Q: What does PBEsol give for BaMoFeP$_{2}$ (I-4m2, no. 119)?
A: The volume is 19.3 Å³ per atom.

Q: What does r²SCAN give for a Sn dopant on an Al site (Sn$_\text{Al}$) (site 3 of 4) in Al$_{4}$NP$_{3}$ (Cm, no. 8) (1 in every 16 substituted)?
A: The substitution energy is 2.50 eV.

Task: estimate the BEEF-vdW result for a (001) slab of Y$_{5}$InTe$_{4}$ (ca. 9 Å thick, in the ordered crystal's own setting, outermost In sites occupied by Ga).
Answer: density of states within about 0.2 eV of the Fermi level 0.405 states/eV per atom

Q: What does r²SCAN give for HfZr$_{5}$Al$_{6}$ (Ima2, no. 46) (dopants far apart)?
A: The density of states within about 0.4 eV of the Fermi level is 0.688 states/eV per atom and the interaction energy of the pair (negative for attraction) is 0.002 eV.